Calculated properties

- nitrogen adatom on platinum (111): r2SCAN+rVV10 (remark: the program warned about an electronic state) distance to the nearest Pt atom (at the easiest hop's saddle) 1.86 Å, height above the clean surface's outermost atom (at the easiest hop's saddle) 1.26 Å, Bader charge (at the easiest hop's saddle) -0.56 e, magnitude of its Hirshfeld spin moment (at the easiest hop's saddle) 0.00 μB